Hf2TiC3 in Immm by PBEsol -> ΔH$_{f}$ -0.95 eV per atom
tetragonal ZrBrCl in P4/nmm by PET-MAD-S 1.6 (machine-learned potential) -> ΔH$_{f}$ -1.06 eV per atom
rhombohedral CdZnGe$_{2}$O$_{6}$ in R3 by PBE -> ΔH$_{f}$ -1.48 eV per atom
orthorhombic Ni$_{6}$CuIn$_{5}$ in Pmm2 by revPBE (remark: doubtful: it includes the strain energy of another functional's geometry) -> ΔH$_{f}$ -0.10 eV per atom
tetragonal Ga$_{8}$AlInAs$_{10}$ in P-4 by PBEsol -> ΔH$_{f}$ -0.31 eV per atom
trigonal InGaSeTe in P3m1, two-dimensional crystal, 1L by PBEsol+D3(BJ) (remark: doubtful: it includes the strain energy of another functional's geometry) -> ΔH$_{f}$ -0.18 eV per atom
monoclinic SnGe$_{2}$SeTe$_{2}$ in Cm by r2SCAN (remark: doubtful: it includes the strain energy of another functional's geometry) -> ΔH$_{f}$ -0.12 eV per atom
trigonal CaAl$_{2}$PbSi in P3m1 by PBE -> ΔH$_{f}$ -0.15 eV per atom